Computed values

[DFT-r2SCAN] Zn2Ta2O7 in Fd-3m: calculated bandgap = 2.39 eV
[DFT-r2SCAN] Sr₄SnO₆ in R3̄c: volume = 15.5 A^3/atom
[DFT-r2SCAN] Zr₂O in P3̄1m: volume = 15.9 A^3/atom
[r²SCAN+U] Mg₃Fe₄V₆O₂₄ in P1̄, neutral vanadium vacancy, V-rich: E_f = 11.24 eV